{"compound": "LaAg3Se3", "space_group": "R-3", "method": "r²SCAN+rVV10", "averaged Ag self-IFC [N/m]": 42, "averaged La self-IFC [N/m]": 107, "averaged Se self-IFC [N/m]": 95}
{"compound": "orthorhombic Cu2SO4", "space_group": "Fddd, No. 70", "method": "r²SCAN+rVV10", "averaged Cu self-IFC [N/m]": 132, "averaged S self-IFC [N/m]": 1149, "averaged O self-IFC [N/m]": 359}
{"compound": "Li5NbO5", "space_group": "C2/c", "method": "r²SCAN", "averaged Li self-IFC [N/m]": 71, "averaged Nb self-IFC [N/m]": 659, "averaged O self-IFC [N/m]": 207}
{"compound": "rhombohedral ScF3", "space_group": "R-3c, No. 167", "method": "r²SCAN", "averaged Sc self-IFC [N/m]": 318, "averaged F self-IFC [N/m]": 114}